Task: estimate the DFT-PBE result for NiCoAl(110) (#216) (thickness t = 9.7 Å).
Answer: work function φ 4.56 eV

Task: estimate the HSE03 result for In3As2Sb(11-20) (#156) (thickness t = 4.4 Å).
Answer: calculated direct band gap 2.029 eV